First-principles data

compound & symmetry & case & theory & remark & result \\
\hline
CaAuZn3 & I4mm & - & PET-OMAD-S (machine-learned potential) & without LO-TO splitting & highest zone-center phonon frequency 200 cm-1 \\
CaF2 & Fm-3m & -2% uniaxial strain along [110] & WC & - & energy relative to the unstrained cell 1.682 meV/atom; uniaxial stress, positive in tension -2.010 GPa \\
PdAgC2 & P63/mmc & on the lattice of PdAgO2 & DFT (r2SCAN) & - & mean distance to the nearest neighbour 2.082 Å; mean distance from the C site to its 4 nearest neighbours 2.093 Å \\
LaAu2ZnSi & I-4m2 & in the LaAu2ZnAl lattice & hybrid DFT (HSE06) & - & density of states within about 0.2 eV of the Fermi level 0.364 states/eV per atom \\